Computed values

RPBE ΔSCF on r2SCAN+rVV10 geometries run on clean (110)-oriented NiAl surface, surface Ni atom (bonded to 6 Al and 3 Ni, and to N of the adsorbate; level with the adsorbate-free surface's top heavy atom) beside reacted N2O (split into N2 (on Ni) and O (on Al and Ni)), coverage 1.08 per nm² (remark: its lab check passed, but had no case like this; other products may be lower) finished: core-level Ni 2p3/2 binding energy (from the Fermi level, calibrated to one measured line) = 852.99 eV, core-level Ni 2p3/2 binding-energy shift (relative to the substrate's own line) = 0.11 eV
r2SCAN ΔSCF on r2SCAN+rVV10 geometries run on clean (010) face of orthorhombic NiSi (Pnma, shortest axis b), surface Ni atom (bonded to 4 Si, and to S of the adsorbate; 0.1 Å above the adsorbate-free surface's top heavy atom) beside reacted SOCl2 (split into OS (on Ni and Si) and 2 × Cl (on Si)), coverage 0.89 per nm² (remark: its lab check passed, but had no case like this; the thin slab distorts; the surface is metastable, as it has a lower form; its calibration, in a metal, may not carry over; other products may be lower) finished: core-level Ni 2p3/2 binding energy (from the Fermi level, calibrated to one measured line) = 853.00 eV